| Formula | Symmetry | System | Method | Remark | Result |
|---|---|---|---|---|---|
| 1T-S2V | P-3m1, trigonal | on the lattice of TaS2 | vdW-DF-C09 | doubtful | DOS within ~0.2 eV of E_F 0.523 states/eV per atom; spin polarisation of the electronic states near the Fermi level 20.27 % |
| BInSb2 | R3m, rhombohedral | - | GGA-PBE | - | DOS within ~0.2 eV of E_F 0.212 states/eV per atom; avg. Fermi velocity v_F 4.597 10⁵ m/s |
| ordered In0.5Ga0.5N | Cm, monoclinic | -0.5% uniaxial strain along [010] | GGA-PBEsol | - | longest N bond length in the first coordination shell 2.175 Å; average transverse strain 0.135 % |
| ordered NaGaS1.5Se0.5 | Pm, monoclinic | - | PET-MAD-S 1.6 (machine-learned potential) | doubtful: it relaxed to a cell whose proportions differ from the given one's by over 8% | lowest q = 0 optical phonon frequency ν_opt (minus sign if imaginary) -58.71 1/cm |
| TaTe2 | Pa-3, cubic | - | DFT-LDA | doubtful: it includes the strain energy of another functional's geometry | energy difference ΔE with respect to the C2/m phase 440.0 meV per atom |
| Cd7HgSe8 | P3m1 | - | PET-OMat-S (machine-learned potential) | - | lowest q = 0 optical phonon frequency ν_opt (minus sign if imaginary) 16.33 1/cm |
| Ca2O3Zn | Immm, orthorhombic | +3.6% biaxial strain in the (001) plane, other dimensions held | PET-OMat-S (machine-learned potential) | - | energy relative to the unstrained structure 26.68 meV per atom; mean biaxial stress (tension positive) 8.553 GPa |
| Ba3Cl5I | - | nanosheet | r²SCAN | doubtful | ionization energy 7.41 eV |
| CsCl-type RuSi | Pm-3m, cubic | -0.8% biaxial strain in the (001) plane | GGA-PBEsol | - | average volume per atom 12.2 Å3/atom |
| B2PSb | P3m1 | - | GGA-PBEsol | - | ρ_calc 4.944 g/cm³; mean nearest-neighbour distance 2.035 Å; cell parameter a 3.437 Å; cell parameter along the c axis 5.725 Å; average of the 4 shortest interatomic distances from the B site 2.122 Å |
| HfZrSi3 | Cc | - | GGA-PBEsol | doubtful: it includes the strain energy of another functional's geometry | formation enthalpy -0.67 eV/atom |
| ordered Cd0.5Zn0.5O | R-3m, rhombohedral | - | r²SCAN | - | compression modulus 168 GPa |